First-principles data

Crystal & Symmetry & Method & Result \\
\hline
Au1 P1 Zr2 & Amm2 & PET-OMat-S (machine-learned potential) & shear modulus (Hill average) 52.09 GPa; Young's modulus (Hill average) 138.9 GPa; Poisson's ratio (Hill average) 0.334; longitudinal speed of sound in a polycrystal 4.821 km/s; transverse speed of sound in a polycrystal 2.408 km/s; elastic Debye temperature 301.6 K \\
Cr1 W2 & C2/m & PBEsol & bulk modulus 303 GPa \\